Simulation summary

Within r²SCAN+D3(BJ), Ge3Si (space group P-4m2) is found to have a calculated band gap of 0.56 eV.